When the reaction 3 Rh(C2H4)2Cp(g) + 4 SiH3N(CH3)2(g) → Rh3Si4(s) + 3 CpH(g) + 4 CH3NCH2(g) + 6 C2H4(g) + 13/2 H2(g) is calculated with optB88-vdW//rev-vdW-DF2 (remark: this method missed its lab check, putting depositions too far uphill), the ΔE_elec of reaction is 1.60 eV, the reaction free energy ΔG(T = 200 °C, pi = 1 bar for each gas) is -7.52 eV, the reaction free energy ΔG(T = 300 °C, pi = 1 bar for each gas) is -9.20 eV and the reaction free energy ΔG(T = 400 °C, pi = 1 bar for each gas) is -10.88 eV.

When the O_N-V_N complex in sinoite (disilicon dinitride oxide) (charge +1, spin 1/2, about C1 symmetry, nucleus: Si with 1 O at 1.61 Å and 2 N at 1.70 to 1.72 Å, with the most spin) is calculated with DD-PBE0 on HSE06 geometries (remark: this charge is never the stable one; the isotropic part lacks core polarization), the ²⁹Si isotropic hf coupling (Axx + Ayy + Azz)/3 is -370 MHz and the axial spin-dipolar term b of the ²⁹Si A-tensor (A∥ = a_iso + 2b) is -34.0 MHz.

We ran RPBE//rev-vdW-DF2 on a (110) slab of moly disilicide (MoSi2) in I4/mmm, no. 139 (axes: 3.2 × 3.2 × 7.9 Å) (remark: not checked against measurements) and found that its E_vac − EF is 4.05 eV. Experimentally, MoSi2 (I4/mmm) has a work function of 4.73 eV.

When the etch step CH3Cl(g) → CH3 (on 1 O) + Cl (on 1 Ti) (CH3Cl breaking its C-Cl bond) on bare rutile TiO2(110) (1.15 nm² cell) is calculated with HSE06-D3(BJ)//r2SCAN+rVV10 (remark: not checked against measurements; sensitive to the slab's thickness), the ΔE‡ relative to the adsorbed state is 1.87 eV, the transition-state energy relative to the separated reactants is 1.14 eV, the backward reaction barrier is 2.57 eV and the maximum energy climb along the reaction path, from any state to a later one is 1.87 eV.

We ran scalar-relativistic CCSD(T) on an isolated Cr⁰–Rh⁰ atom pair (lowest electronic state found, relative to the separate atoms) (remark: not checked against measurements) and found that its interatomic potential energy U(r) at r = 1.3 Å is 19.93 eV, its interatomic potential energy U(r) at r = 1.4 Å is 10.43 eV and its interatomic potential energy U(r) at r = 1.5 Å is 5.008 eV.

We ran DD-r2SCAN on the F_O-H_i complex in baddeleyite-type hafnium(IV) oxide (on the O site with 3 Hf neighbours at a mean 2.08 Å, net spin 1 μB at charge +1 and 0 μB at charge 0, in a metastable form at charge +1) (remark: one charge is never the lowest (negative U); one vibration describes it poorly; such barriers missed their lab check, and real ones can be far lower) and found that its ΔEb for electron capture, q = +1 (classical, from potential energy curves along the configuration coordinate) is 0.38 eV and its Marcus electron-capture barrier, q = +1 is 0.41 eV.

When IrAl3 in P63/mmc is calculated with rev-vdW-DF2, the cell volume per atom is 15.5 Å³ per atom.

When an O atom (bonded to 2 In and 2 Zn at 1.98 to 2.42 Å) in a-InGaZnO4 model prepared by cooling at 270 K/ps (defect-free, quenched sample 4) is calculated with r2SCAN with semicore states (remark: such values missed their lab check; a learned potential made the glass), the oxygen-17 quadrupolar coupling C_Q is 3.87 MHz.

When the V_Ge-V_Ge complex in alpha-germanium (at the measured lattice, charge -1, spin 1/2, about Cs symmetry, nucleus: Ge with 3 Ge at 2.47 to 2.49 Å, 4.39 Å from the atom with the most spin) is calculated with PBEsol on HSE06 geometries (remark: this charge is never the stable one; another electronic state than HSE06's; may be spin-contaminated), the Voronoi spin population of the atom is 0.000 electrons.

We ran r2SCAN ΔSCF on r2SCAN+rVV10 geometries on a C atom (bonded to 3 H and C) of intact adsorbed Pt(MeCp)Me3 on Ir(111) surface with a 1/4 ML (2×2) oxygen overlayer in fcc hollow sites (coverage 0.98 per nm²) (remark: its lab check passed, but had no case like this) and found that its C 1s XPS peak position on a Fermi-referenced binding-energy scale calibrated with one measured line is 285.11 eV.

When the formation of [PtCl3(OH)(H2O)2] and H2O from [PtCl2(OH)2(H2O)2], Cl⁻ and H⁺ in aqueous solution is calculated with DLPNO-CCSD(T)/CBS//B3LYP-D4 plus ωB97M-V/SMD solvation with no outer waters and a literature proton hydration energy (remark: not checked against measurements, and ωB97M-V/SMD's mean absolute error on binding constants is 8.1 log units), the common logarithm of the reaction equilibrium constant at 25 °C is 13.2.

We ran r2SCAN-D4//ωB97X-D3(BJ) on the reactant complex of the gas-phase oxidative addition Ru(acac)2(CO) + NH3 → RuH(acac)2(NH2)(CO) (singlet; acac: acetylacetonate) (remark: not checked against measurements) and found that its relative enthalpy at 298 K (vs. separated reactants) is -125.9 kJ mol⁻¹.

When antipolar orthorhombic (Pbca) Hf0.5Zr0.5O2 with Y on 18.8% of the cation sites and compensating vacancies on 4.69% of the O sites (stress-free, one quasi-random Hf13Zr13Y6O61 cell) is calculated with r2SCAN+rVV10 (remark: not checked against measurements; the antipolar phase is strongly distorted; a more distorted form of the stress-free antipolar phase is lower), the calculated E_gap (counting any defect levels) is 4.25 eV.

When an O atom (bonded to 3 In; 1.81 Å from the defect) at interstitial H (charge -1; as a hydroxyl; nearest metals In at 2.6 Å, In at 2.7 Å, In at 3.0 Å, In at 3.2 Å and In at 3.2 Å) in amorphous In2O3 (a-In2O3) is calculated with DFT (r2SCAN) (remark: such values missed their lab check; a learned potential made the glass; it may ionize in a larger cell; metals trap two of the electrons, and in HSE06 such forms are almost never as stable as charge +1; includes a lasting rearrangement of the glass; the sign means little, as η is near 1), the oxygen-17 quadrupolar coupling C_Q is -2.52 MHz and the asymmetry ηQ of the quadrupole coupling tensor is 0.97.

We ran PBEsol on HSE06 geometries on a N_O center in hafnium(IV) silicate (HfSiO4) in I41/amd, no. 141 (charge 0, spin 1/2, about Cs symmetry, nucleus: O with 1 Si at 1.63 Å and 2 Hf at 2.11 to 2.28 Å, 2.82 Å from the atom with the most spin, mean of 2 alike) (remark: the sign means little, as η is near 1) and found that its ¹⁷O quadrupolar coupling constant CQ is 2.49 MHz.

When the aqueous cleavage of the Si-O bond of SiF2-O in the ring SiF2O(SiH2O)2 (a cluster model of strained SiO2) by H3PO4 (3 further explicit waters, etchant at 1 mol/L, associative path) is calculated with PBE0-D3(BJ)/SMD//B3LYP-D4 (remark: this method missed its lab check), the overall free-energy barrier ΔG‡ (25 °C, largest climb from the reactants or any earlier minimum) is 46.9 kJ mol⁻¹ and the lg(k/s⁻¹) per bond from Eyring theory at 25 °C and c(etchant) = 1 mol/L is 4.6.